First-principles data

formula & space group & case & method & remark & result & measured \\
\hline
dihafnium selenide & P6$_3$/mmc, #194 & - & optB88-vdW & - & density of states within about 0.2 eV of the Fermi energy 0.380 states/eV per atom & - \\
cobalt tin oxide (CoSnO$_2$) & P6$_3$/mmc, #194 & - & PBEsol & - & B$_0$ 163 GPa & - \\
Zr2As & I4/mmm & - & r2SCAN & without LO-TO splitting & highest optical phonon frequency at Γ 280 cm^-1 & - \\
B$_2$C$_2$Mg & I4/mcm, #140 & - & r2SCAN & - & enthalpy of formation -0.13 eV per atom & - \\
lead fluoride (PbF$_3$) & Fm$\bar{3}$m, #225 & - & SCAN+rVV10 & - & theoretical E$_{gap}$ 2.24 eV & - \\
Ti-Ag-Ga compound Ti$_6$AgGa & P$\bar{6}$m2, #187 & - & r2SCAN+SOC & - & enthalpy of formation -0.11 eV per atom & - \\
rubidium silver sulfide (RbAgS) & P6$_3$/mmc, #194 & - & GAM & - & theoretical E$_{gap}$ 0.62 eV & - \\
rhenium cobalt boride (ReCoB$_2$) & Amm2, #38 & - & HSE06 & - & mean atomic volume 8.8 Å^3/atom & - \\
hafnium tantalum nitride (HfTaN$_2$) & P$\bar{3}$m1, #164 & - & r2SCAN & - & density of states within about 0.2 eV of the Fermi energy 0.405 states/eV per atom; average Fermi velocity 4.858 10⁵ m/s & - \\
Ti-Pt compound Ti$_5$Pt & Cmmm, #65 & - & PBEsol & - & B$_0$ 142 GPa & - \\
gold gallium selenide (AuGaSe$_2$) & P4$_2$/m, #84 & - & WC & - & theoretical E$_{gap}$ 1.89 eV & - \\
CsKRbIrH6 & F-43m & - & B1WC & - & theoretical E$_{gap}$ 4.42 eV & - \\
cobalt monoaluminide & P4/mmm, #123 & - & MACE-MPA-0 (machine-learned potential) & - & mean atomic volume 11.6 Å^3/atom & - \\
thallium gold antimonide (TlAu$_2$Sb) & Pm, #6 & - & r2SCAN & - & mean atomic volume 23.3 Å^3/atom & - \\
cadmium(II) sulfide & P4$_2$/mnm, #136 & under uniaxial strain of -1.2% in the [110] direction & r2SCAN & - & lattice constant a 7.097 Å; c lattice constant 4.216 Å; density ρ 4.519 g cm⁻³; average nearest-neighbor distance ⟨d$_{NN}$⟩ 2.514 Å; minimum first-shell distance around S 2.511 Å; longest S bond length in the first coordination shell 2.581 Å & unstrained CdS (P63mc): density 4.82 g/cm³ (300 K) \\
magnesium vanadium oxide (MgVO$_2$) & C2/m, #12 & under uniaxial strain of +1% in the [100] direction & LC-ωPBE & - & mean atomic volume 9.7 Å^3/atom & - \\